Formula & Space group & Theory & Result \\
\hline
CuAg$_{2}$AsS$_{4}$ & I$\bar{4}$2m & hybrid DFT (HSE06) & calculated VBM–CBM gap 1.29 eV \\
TcRaO$_{3}$ & P6$_{3}$/mmc & hybrid DFT (HSE06) & calculated smallest direct gap 3.15 eV \\
Mg$_{5}$Rb$_{5}$CsBr$_{2}$Cl$_{14}$ & I4mm & hybrid DFT (HSE06) & calculated smallest direct gap 5.75 eV \\
MoLi$_{9}$N$_{5}$ & I$\bar{4}$ & evGW0 & calculated VBM–CBM gap 4.05 eV \\